## SnZrS₂Se₂, two-dimensional crystal
r²SCAN results
average nearest-neighbor distance: 2.623 Å
vertical distance between the top and bottom atoms: 3.234 Å
unit-cell edge length a: 3.747 Å
unit cell dimension b: 6.523 Å
Zr-site bond length averaged over the 6 nearest neighbours: 2.664 Å

## NbAg (P4/mmm), on the lattice of NbRu
r²SCAN results
average nearest-neighbor distance: 2.743 Å
Ag-site bond length averaged over the 14 nearest neighbours: 2.923 Å

## ordered Si₀.₅Ge₀.₅O₂ (P4̄m2), on the lattice of TiGeO4
rev-vdW-DF2 results
average nearest-neighbor distance: 1.811 Å
Si-site bond length averaged over the 4 nearest neighbours: 1.784 Å

## TaTiSi₄ (Amm2), on the lattice of ZrTiSi4
GGA-PBE results
average nearest-neighbor distance: 2.558 Å
Ta-site bond length averaged over the 10 nearest neighbours: 2.772 Å